Simulation summary

Formula	Symmetry	System	Functional	Remark	Result
cubic Ir<sub>2</sub>HfMg	Fm-3m	-	PET-OMat-S (machine-learned potential)	-	average volume per atom 16 Å³/atom
tetragonal BiLaO<sub>2</sub>Te	I4mm	Ge incorporated on the Bi sublattice (Ge<sub>Bi</sub>), on 1 of 5 sublattice sites	r2SCAN+rVV10	-	substitution energy E<sub>sub</sub> 1.2 eV
tetragonal titanium aluminide	I4<sub>1</sub>/amd	neutral Ti on the Al site (Ti<sub>Al</sub>), cell size N<sub>atoms</sub> = 36	MGGAC	-	DOS within ~0.4 eV of E<sub>F</sub> 0.582 states/eV per atom
Y4Zr2As5P	Cm	-	r2SCAN	-	mass per unit volume 5.759 g/cm³; mean NN distance 2.795 Å; a 20.89 Å; cell length b 3.993 Å; c-axis lattice parameter 6.913 Å; angle β between the conventional lattice vectors a and c 109.3 deg
orthorhombic HgP<sub>2</sub>	Pna2<sub>1</sub>	-	GAM	-	theoretical E<sub>g</sub> (direct) 1.609 eV
TiNi4Al5	P4/mmm	(110) surface, 8.0 Å film	r2SCAN	-	DOS within ~0.2 eV of E<sub>F</sub> 0.546 states/eV per atom
hexagonal Mn<sub>3</sub>Ge(10-11) surface	P6<sub>3</sub>/mmc	film 6.0 angstroms in thickness	HISS	-	DOS within ~0.2 eV of E<sub>F</sub> 0.317 states/eV per atom; spin polarisation in the vicinity of the Fermi level 1.07 %; max. atomic spin moment m<sub>s</sub> 4.068 Bohr magnetons
Ti2RhPtGa2	P-6m2	neutral Ga-on-Ti antisite, 36-atom cell, from the pure elements	OFR2	doubtful: it includes the strain energy of another functional's geometry	E<sub>form</sub> 1.5 eV
monoclinic ScSbSe<sub>2</sub>Te	Cm	sheet, 1-layer-thick film	r2SCAN+rVV10	-	harmonic average of the effective mass of holes over crystal directions 0.471 m_0
rhombohedral Au<sub>2</sub>Pd(10-11) surface	R-3m	film 3.7 angstroms in thickness	r2SCAN+SOC	doubtful: it includes the strain energy of another functional's geometry	surface energy γ 1.4 J/m²
CaMgAgGa	F-43m	(110) surface, 4.9 Å film	HSEsol	-	DOS within ~0.2 eV of E<sub>F</sub> 0.336 states/eV per atom
Na2AcBiSe4	P2/m	neutral Na vacancy (site 2 of 2), 32-atom cell, from the pure elements	optB86b-vdW	doubtful: it includes the strain energy of another functional's geometry	E<sub>form</sub> 3.0 eV